DFT results

BaRhIn (C2/m) | r²SCAN | L* value: 77 | CIE 1976 a* coordinate: 3 | colour coordinate b*: 4 | CIE 1976 a,b chroma: 5
CrFeCoGe (Imm2) | r²SCAN | electric field gradient (EFG) V$_{zz}$ at cobalt nuclei: 1.19 ×10²¹ V/m² | EFG asymmetry parameter η at the Co site: 0.26 | magnitude of the Co quadrupole coupling constant: 12.1 MHz | highest NQR transition frequency for Co: 2.57 MHz | electric field gradient (EFG) V$_{zz}$ at germanium nuclei: -1.34 ×10²¹ V/m² | EFG asymmetry parameter η at the Ge site: 0.87